First-principles data

r2SCAN+rVV10 predicts that a free-standing ZrO2 slab (parent phase: antipolar orthorhombic Pbca, orientation: (100), cation layers: 6) (1 adsorbed H2O per face per 27 Å² surface unit cell, indices based on a 10.1 × 5.3 × 5.1 Å unit cell) (remark: not checked against measurements) has a σ_surf along the 5.08 Å cell vector (tension-positive convention) of -2.79 N/m, a surface stress perpendicular to the 5.08 Å cell edge (tensile positive) of 0.42 N/m and a magnitude of the shear component of the surface stress along the 5.08 Å axis of 0.34 N/m.